DFT results

zincite (ZnO), (Li(Zn) + Cu(Zn)) complex, charge -1, spin 1/2, about Cs symmetry, nucleus: Zn with 4 O at 1.94 to 1.99 Å, 3.13 Å from the atom with the most spin, mean of 2 alike by DFT-HSE06 → quadrupole coupling eQVzz/h of ⁶⁷Zn -7.83 MHz, field-gradient asymmetry η 0.49, net spin on the atom (in its Voronoi cell) 0.001 electrons, net s spin on the atom (in its PAW sphere) -0.001 electrons, net p spin on the atom (in its PAW sphere) -0.001 electrons, net d spin on the atom (in its PAW sphere) 0.002 electrons